Simulation summary

Task: estimate the GW (G0W0 from PBE) result for Hf1 S1 Se1 (No. 12) ([010]–[100] shear strain: +1.2%).
Answer: theoretical smallest direct gap 1.115 eV

Task: estimate the PBEsol result for Cl6 Rb2 Sn1 (No. 225) (keeping the Rb2SnBr6 lattice).
Answer: theoretical smallest direct gap 2.701 eV